First-principles data

A two-dimensional structure of BiSSbTe₂ was studied in HSE06 (remark: doubtful), where its E_vac − E_VBM equals 5.40 eV. Within r²SCAN, ordered W₀.₅Mo₀.₅O₃ (P4cc, No. 103) is found to have a theoretical maximum gap around the Fermi energy of 1.154 eV and a theoretical energy of the lowest unoccupied state relative to the highest occupied state of 1.154 eV. Within r²SCAN, a neutral V_S center (site 1 of 4) in ordered Zn₀.₂₅Cd₀.₇₅S (Cm, No. 8) (relative to the pure elements, supercell of 32 atoms) is found to have an energy of formation of 2.99 eV. Within rev-vdW-DF2, a sheet of GeTe (Ibam) (1 layer) is found to have a cleaving energy of 0.16 J/m2. Within PBEsol, a thin film exposing the (110) face of zinc monoselenide (ca. 12 Å thick, outermost selenium exchanged for oxygen) is found to have a mean nearest-neighbour distance of 2.207 Å, a vertical distance between the top and bottom atoms of 8.675 Å and a nearest-neighbour distance from a substitution site to the rest of the slab of 1.936 Å. Within PBEsol, BCoFe(010) (Ima2, No. 46) (10.0 Å slab) is found to have a total magnetic moment per atom of 1.01 μB/atom. ordered MoS₁.₅Se₀.₅ (Pm, No. 6) was studied in LDA, where its hole effective mass (harmonic mean over directions) equals 0.700 m0. phenacite-type trigermanium tetranitride(0001) (7.7 Å slab) was studied in HSE06@PBE, where its theoretical E_g^dir equals 1.951 eV. Within PBE, Co₃Cu₃Pt₂ (P4̄m2, No. 115) is found to have an electronic density of states near the Fermi level (within about 0.4 eV) of 1.040 states/eV per atom, a spin polarization near E_F of -66.02 % and a max. atomic spin moment m_s of 1.848 μ_B. Te₂VZr₆ (P6̄2m, No. 189) was studied in PBE (remark: doubtful: it includes the strain energy of another functional's geometry), where its formation enthalpy equals -0.44 eV atom⁻¹. Within PBE, the (11-20) surface of Zn2SSe (R3m) (7.8 Å film) is found to have a theoretical E_g^dir of 2.367 eV. Within PBE, potassium hexafluoroplatinate(101̄0) (P3̄m1, No. 164) (15.3 Å slab) is found to have a mean nearest-neighbour distance of 2.162 Å, a vertical distance between the film's topmost and bottommost nuclei of 13.55 Å and a shortest interatomic distance d_min of 1.953 Å.